{"compound": "C at the Σ11 symmetric tilt grain boundary of bcc Mo with boundary plane (113) and tilt axis [1-10]", "system": "areal solute density 1/0.99 nm⁻²", "method": "GGA-PBEsol", "remark": "the same calculation in r2SCAN missed its lab check", "solute binding energy at the most stable site relative to an interstitial site in bulk Mo, negative if bound [eV]": -3.05}